DFT results

formula & space group & functional & remark & result & lab value \\
\hline
tetragonal MnAu₂ & No. 139 & r²SCAN & - & theoretical density 14.84 g/cm3; formation energy with respect to competing phases -13 meV/atom; E_coh 3.66 eV atom⁻¹; density of states at the Fermi level 0.32 per eV per atom & density 15.33 g/cm³ (body-centred tetragonal, powder, Debye-Scherrer X-ray diffraction) \\
rhombohedral BiAs & No. 160 & r²SCAN+rVV10 & - & shear modulus 26 GPa; modulus of elasticity 66 GPa & - \\
tetragonal CaCoNiSi₂ & No. 119 & r²SCAN & the magnetic order is undecided & total magnetic moment per atom 0.00 μB/atom & - \\
cubic ordered In₀.₂₅Al₀.₇₅Sb & No. 215 & r²SCAN+rVV10 & - & theoretical minimum vertical gap between the valence and conduction bands 1.18 eV & - \\